Computed values

Ca₆Co₃RuO₁₂ in R32, no. 155 / r2SCAN+U / shear modulus: 74 GPa / E-modulus: 190 GPa
Ca₃NbO₆ in R-3, no. 148 / r²SCAN / shear modulus: 38.1 GPa / E-modulus: 102 GPa
Ca3ZrSi2O9 in P21/c / r²SCAN / shear modulus: 58 GPa / E-modulus: 148 GPa
FeCo3Al2 in P-3m1 / r²SCAN / shear modulus: 118 GPa / E-modulus: 293 GPa
double perovskite Ca₂ScNbO₆ / r²SCAN / shear modulus: 96 GPa / E-modulus: 241 GPa
Sr₂Cu₆P₅ in I4/mmm, no. 139 / r²SCAN / shear modulus: 57 GPa / E-modulus: 143 GPa
Mg3Si2O5(OH)4 in P31m / r²SCAN / shear modulus: 34 GPa / E-modulus: 88 GPa [measured: Mg3Si2O5(OH)4 (chrysotile): Young's modulus = 162 GPa (natural asbestos fibre, along fibre axis)]
Mn15Co4Ga in P4/mmm / r²SCAN / shear modulus: 60 GPa / E-modulus: 150 GPa